Calculated properties

1. gas-phase ion-pair dissociation e⁻ + SiHF2Cl → SiHF2⁺ + Cl⁻ + e⁻: r2SCAN-D4//ωB97X-D3(BJ) (remark: not checked against measurements) thermodynamic energy threshold E_thr at 0 K 9.88 eV
2. zinc blende indium phosphide, Ir replacing In (IrIn): r2SCAN+rVV10 with HSE06 band edges most positive stable charge state 2 e, minimum stable charge state -1 e